| formula | symmetry | functional | result |
|---|---|---|---|
| monoclinic Sc₂GaAlN₄ | Cm, #8 | DFT-PBEsol | density 4.975 g/cm³; mean distance to the nearest neighbour 2.106 Å; lattice constant a 10.13 Å; lattice constant b 3.056 Å; lattice constant c 5.302 Å; β of the conventional cell 99.18 ° |
| cubic SrMnIn₃ | Pm3̄m, #221 | DFT-r2SCAN | density 5.936 g/cm³; mean distance to the nearest neighbour 2.786 Å; lattice constant a 5.145 Å; mean distance from the In site to its 2 nearest neighbours 2.573 Å |
| rhombohedral AlB₃N₄ | R3m, #160 | DFT-r2SCAN | density 3.422 g/cm³; mean distance to the nearest neighbour 1.576 Å; lattice constant a 2.702 Å; lattice constant c 26.58 Å; mean distance from the N site to its first shell of neighbours 1.619 Å |
| rhombohedral B₇As₃Sb₄ | R3, #146 | DFT-r2SCAN | density 5.786 g/cm³; mean distance to the nearest neighbour 2.139 Å; lattice constant a 9.455 Å; lattice constant c 8.758 Å; mean distance from the B site to its 4 nearest neighbours 2.192 Å |